Computed values

RPBE//rev-vdW-DF2 run on dissociation of adsorbed (CH3)3CNH2 into adsorbed (CH3)3CNH and H on CO-precovered Mo(110) (10.7 CO per nm²), slab area 1.12 × 10⁻¹⁴ cm² per cell (remark: it binds differently on the clean surface) finished: energy of the transition state less that on the clean surface, both relative to the gas = 2.97 eV
rev-vdW-DF2 run on decomposition of CH3CH(CH3)OH* into CH3C(CH3)OH* and H* over Rh(111) with MeCp preadsorbed at 1.9 × 10¹⁴ cm⁻², slab area 1.57 × 10⁻¹⁴ cm² per cell (remark: this method missed its lab check on clean surfaces' barriers; it binds differently on the clean surface; the clean surface's cell may differ in width) finished: energy of the transition state less that on the clean surface, both relative to the gas = 0.13 eV
rev-vdW-DF2 run on SiH3Cl* dissociation to SiH2Cl* and H* on the Co/Si-terminated CoSi(100) surface with 13.7 preadsorbed Si atoms per nm², slab area 1.17 × 10⁻¹⁴ cm² per cell (remark: this method missed its lab check on clean surfaces' barriers; it binds differently on the clean surface) finished: energy of the transition state less that on the clean surface, both relative to the gas = 1.40 eV
rev-vdW-DF2 run on dissociation of adsorbed AlH(CH3)2 into adsorbed Al(CH3)2 and H on the Br-covered, Al-terminated Al3Ti(110) surface (8.6 Br nm⁻²), slab area 1.4 × 10⁻¹⁴ cm² per cell (remark: this method missed its lab check on clean surfaces' barriers; the layer has a lower arrangement that the search missed; the surface itself rearranges; counts from the reactant's rearranged layer; may include a further rebuilding of the surface; a lower path, on which other bonds change too, may exist; it binds differently on the clean surface) finished: energy of the transition state less that on the clean surface, both relative to the gas = 0.55 eV
r²SCAN+rVV10//rev-vdW-DF2 run on HCl* decomposition into Cl* + H* on aluminum/rhodium-terminated RhAl(110) with 7.9 phosphorus atoms per nm² already adsorbed, slab area 1.01 × 10⁻¹⁴ cm² per cell (remark: the same calculation in rev-vdW-DF2 missed its lab check on clean surfaces' barriers; the layer has a lower arrangement that the search missed; the surface itself rearranges; the search may have missed a lower arrangement of the layer; the clean surface's value is doubtful) finished: energy of the transition state less that on the clean surface, both relative to the gas = -0.10 eV
r²SCAN+rVV10//rev-vdW-DF2 run on dissociation of adsorbed SiH3CH3 into adsorbed SiH2CH3 and adsorbed H on Si-terminated MnP-type RhSi(011) (axes b < a < c) precovered with 12.6 Si atoms/nm², slab area 1.58 × 10⁻¹⁴ cm² per cell (remark: the same calculation in rev-vdW-DF2 missed its lab check on clean surfaces' barriers; the search may have missed a lower arrangement of the layer; it binds differently on the clean surface) finished: energy of the transition state less that on the clean surface, both relative to the gas = 0.69 eV
r²SCAN+rVV10//rev-vdW-DF2 run on the reaction Ru(acac)2(CO)2* → Ru(acac)(CO)2* + acac* on Ru(0001) precovered with 5.0 H per nm², 1.59 nm² cell, acac: acetylacetonate (remark: the same calculation in rev-vdW-DF2 missed its lab check on clean surfaces' barriers; the search may have missed a lower arrangement of the layer; DFT didn't follow the whole path; the clean surface's value is doubtful) finished: energy of the transition state less that on the clean surface, both relative to the gas = 0.19 eV
rev-vdW-DF2 run on Ti(CH3)Cl3* → TiCl3* + CH3* on C54-TiSi2(111) (Si-terminated) with 5.9 I/nm² preadsorbed, slab area 1.36 × 10⁻¹⁴ cm² per cell (remark: this method missed its lab check on clean surfaces' barriers; the layer has a lower arrangement that the search missed; only an estimate, as no saddle converged; it binds differently on the clean surface) finished: energy of the transition state less that on the clean surface, both relative to the gas = 0.97 eV